Simulation summary

We ran r2SCAN+rVV10 on the reaction Si-CH3 + H2O → Si-OH + CH4 of one molecule with one Si-CH3 bond in porous OSG (SiCOH) with CH3/Si = 2/3 (Si₂₇C₁₈O₄₅H₅₄ cell) (at a typical Si–C linkage of 1.84 Å, target Si bonded to 3 O and 1 C, leaving C to 3 H and 1 Si, with Si–C–X angles of 111°, 111° and 112°) (remark: not checked against measurements; the glass is a bond-switching model) and found that its ΔE(free molecule + empty glass → pre-reaction complex) is -0.26 eV.
When the reaction Si-O + H2O → Si-OH + H-O of one molecule with one Si-O bond in vitreous SiO₂ (at a typical Si–O–Si linkage of 142°, breaking bond 1.63 Å, target Si bonded to 4 O, leaving O to 2 Si) is calculated with r2SCAN on r2SCAN+rVV10 geometries (remark: not checked against measurements; a learned potential made the glass), the ΔE(free molecule + empty glass → pre-reaction complex) is -0.28 eV.